Simulation summary

Compound, System, Theory, Remark, Result
"Si(001)-(2×1):H surface with SB steps of the rebonded type, bare only at the reaction site", "reaction GeH2(g) → GeH2* (addition to dangling bonds; the Ge atom bridges the two sites) at two neighbouring rebonded atoms at a step's foot (bare Si and bare Si), lateral cell area of 4.73 nm²", r2SCAN+rVV10, its electronic state is in doubt; one of the step's bonds has already formed, zero-point correction to the adsorption energy before reaction 0.10 eV
α-cristobalite SiO2(101) with 4.9 single silanols per nm², "reaction O-SiHCl2* + H2O → O-SiHCl(OH)* + HCl (co-reactant's ligand exchange; following O-H* + SiHCl3 → O-SiHCl2* + HCl; the grafted Si is bonded to one O of the surface), 1.63 nm² cell", r2SCAN+rVV10, -, zero-point correction to the adsorption energy before reaction 0.12 eV; zero-point correction to the reaction energy (from the separated reactants to the separated products) -0.02 eV
clean α-Al2O3(0001), "etch step *Al + *OH + HF(g) → *Al-F + H2O(g) (HF turning OH into H2O; once the site has reacted with 1 HF), A = 1.37 nm² per surface cell", r2SCAN+rVV10, -, zero-point correction to the adsorption energy before reaction 0.09 eV
"hydroxylated anatase TiO2(001), with 4.7 terminal OH per nm²", "reaction O-H* + TiCl4 → O-TiCl3* + HCl (first ligand exchange), 1.28 nm² cell", r2SCAN+rVV10, a more strongly bound state lies off this path, zero-point correction to the adsorption energy before reaction 0.03 eV
otherwise hydrogen-covered (000-1) face of 4H-SiC with bilayer steps, "reaction GeH4(g) → GeH3* + H* (dissociative adsorption; GeH3 goes to the C atom and H to the Si atom) at an atom of a step's edge and the lower terrace's nearest (bare Si and bare C), lateral cell area of 2.62 nm²", r2SCAN+rVV10, -, zero-point correction to the adsorption energy before reaction 0.02 eV; zero-point correction to the reaction energy (from the separated reactants to the product) 0.14 eV
H-terminated GaN(0001) apart from the reaction site, "reaction NH3(g) + Cl* → NH2* + HCl(g) (exchange with a surface group; the molecule's H atom bonds to the surface group's Cl atom, and the rest of the molecule stays on the surface) at a surface Ga atom, three out of four top-layer atoms carry H, as does an Ga next to the site, 1.05 nm² simulation cell", r2SCAN+rVV10, -, zero-point correction to the adsorption energy before reaction 0.14 eV; zero-point correction to the reaction energy (from the separated reactants to the separated products) -0.04 eV
β-Si3N4(0001) passivated by 6.0 NH2 and 6.0 NH per nm², "etch step (*N)2(*NH)Si(NH2) + H2O(g) → (*N)(*NH)Si(NH2)(OH) + *NH (H2O breaking the Si-N back bond (to *N)), A = 1.50 nm² per surface cell", r2SCAN+rVV10, -, zero-point correction to the adsorption energy before reaction 0.1 eV; zero-point correction to the reaction energy (from the separated reactants to the product) 0.14 eV